Simulation summary

1. tetragonal lanthanum ruthenium platinum silicide (LaRuPtSi2) (P4/nmm): SevenNet-l3i5 (machine-learned potential) mean atomic volume 18.1 A^3/atom
2. tetragonal barium copper gold arsenide (Ba4CuAuAs2) (P4/mmm): BEEF-vdW me* 0.16 m0
3. tetragonal tantalum tungsten nitride (TaWN) (P4/nmm): r²SCAN ΔHf -0.83 eV per atom
4. tetragonal strontium hafnium selenide (Sr3Hf2Se7) (I4/mmm): HSE mean atomic volume 28.5 A^3/atom
5. orthorhombic LuGeSi (Cmcm): r²SCAN wavenumber of the lowest-lying optical phonon at the Brillouin zone centre (negative if imaginary) 84.62 cm⁻¹
6. monoclinic InNbP2O8 (C2/m), pressurized to 6 GPa: GGA-PBEsol mean atomic volume 12.9 A^3/atom
7. trigonal PbSb2O6 (P-31m), +0.75% strain applied along the [1-100] axis: GGA-PBEsol a-axis lattice constant 5.360 Å, length of lattice vector c 5.353 Å, ρ 6.854 g/cm³, mean distance to the closest neighbouring atom 2.070 Å, smallest first-neighbour distance of lead 2.555 Å, longest Pb–neighbour distance in the first coordination sphere 2.557 Å; vs measured: unstrained PbSb2O6 (hexagonal, P-31m): a = 5.298, c = 5.375 Å (X-ray diffraction)
8. tetragonal Mn-Au compound Mn2Au3 (I4/mmm), +2% biaxial strain parallel to (001): MACE-MPA-0 (machine-learned potential) total energy per atom referenced to zero strain 3.592 meV atom⁻¹, mean in-plane stress σ∥ (positive = tensile) 1.786 GPa
9. rhombohedral gold tantalum bromide (AuTaBr6) (R-3), pressurized to 4 GPa: PET-OMAD-S+D3(BJ) (machine-learned potential) mean atomic volume 23.7 A^3/atom
10. orthorhombic Tl2LiAgBr2Cl2 (Pmm2), in the unit cell of Cs2LiAgBr2Cl2: GGA-PBEsol median energy of optical transitions 5.739 eV
11. rhombohedral Fe-Co-In compound Fe4CoIn2 (R-3m): GGA-PBEsol net spin moment 1.44 μB/atom
12. T′-La2CuO4: HSE density of states N(E) averaged over approximately EF ± 0.2 eV 0.083 states/eV per atom
13. cubic TlAt (Fm-3m): PBEsol+SOC directionally averaged hole effective mass (harmonic mean) 0.160 m0, modulus of rigidity (Hill average) 6.72 GPa, isotropic Young's modulus in the Voigt–Reuss–Hill (VRH) scheme 17.92 GPa, elastic stiffness c11 46.10 GPa, elastic stiffness c12 3.98 GPa
14. tetragonal Ti-Cu compound Ti3Cu4 (I4/mmm), -1.2% biaxial strain parallel to (001): OFR2 net spin moment 0.06 μB/atom
15. Mg4S2I3Br (Cm), on the lattice of Mg4Se2I3Br: HISS (remark: doubtful) me* 0.44 m0
16. tetragonal Pt-Al compound Pt8Al (I4/mmm): MEAM (force field) incompressibility 283 GPa